Task: estimate the r2SCAN result for PtIrSb$_4$ (P2$_1$/c).
Answer: formation enthalpy -0.4 eV/atom

Task: estimate the r2SCAN result for ThTl3 (Pm-3m).
Answer: formation enthalpy -0.2 eV/atom

Task: estimate the r2SCAN result for InCuPtY (F$\bar{4}$3m).
Answer: formation enthalpy -0.7 eV/atom

Q: What does r2SCAN give for K$_4$AtO$_6$ (R$\bar{3}$c)?
A: The formation enthalpy is -1.1 eV/atom.

Q: What does r2SCAN give for VFe14Ga (Cmmm)?
A: The formation enthalpy is -0.1 eV/atom.

Q: What does r2SCAN give for RhCa$_3$N$_3$ (Cmcm)?
A: The formation enthalpy is -0.8 eV/atom.

Q: What does r2SCAN give for Ta6RhPt5 (Immm)?
A: The formation enthalpy is -0.7 eV/atom.

Task: estimate the r2SCAN result for BaLiKH$_4$ (Cmcm).
Answer: formation enthalpy -0.5 eV/atom

Q: What does r2SCAN give for Cu3Ti3NbO12 (R-3)?
A: The formation enthalpy is -2.3 eV/atom.

Task: estimate the r2SCAN+rVV10 result for ZrInTlBr$_6$ (P$\bar{3}$1c).
Answer: formation enthalpy -1.2 eV/atom

Task: estimate the r2SCAN result for Al$_2$RhNi$_8$Nb (P4/mmm).
Answer: formation enthalpy -0.4 eV/atom

Task: estimate the r2SCAN result for Sr2Pd5Au12 (R-3m).
Answer: formation enthalpy -0.4 eV/atom

Q: What does r2SCAN give for AlCu$_2$NiSc$_4$ (R$\bar{3}$m)?
A: The formation enthalpy is -0.4 eV/atom.

Task: estimate the r2SCAN result for Ho$_2$NdLi$_3$Se$_6$ (C2/m).
Answer: formation enthalpy -1.9 eV/atom

Q: What does r2SCAN give for IrRu$_5$Nb$_4$ (P$\bar{1}$)?
A: The formation enthalpy is -0.3 eV/atom.

Task: estimate the r2SCAN result for Zr$_3$Se (Pnma).
Answer: formation enthalpy -0.8 eV/atom

Q: What does r2SCAN give for CeNa$_2$P$_2$ (P$\bar{3}$m1)?
A: The formation enthalpy is -1.0 eV/atom.

Q: What does r2SCAN give for Ga$_3$Zr (Pm$\bar{3}$m)?
A: The formation enthalpy is -0.5 eV/atom.

Task: estimate the r2SCAN result for NbMgSrBaO$_6$ (F$\bar{4}$3m).
Answer: formation enthalpy -2.9 eV/atom

Q: What does r2SCAN give for RhNb$_2$Te$_4$ (C2/m)?
A: The formation enthalpy is -0.5 eV/atom.

Q: What does r2SCAN give for K2Pd3Ag (R-3m)?
A: The formation enthalpy is -0.1 eV/atom.

Task: estimate the r2SCAN+rVV10 result for NH4Eu(SO4)2 (P21/c).
Answer: formation enthalpy -1.6 eV/atom

Task: estimate the r2SCAN result for RuNaO$_3$ (R$\bar{3}$).
Answer: formation enthalpy -1.4 eV/atom

Q: What does r2SCAN+rVV10 give for TiFeCsSe$_3$ (P2$_1$/m)?
A: The formation enthalpy is -1.1 eV/atom.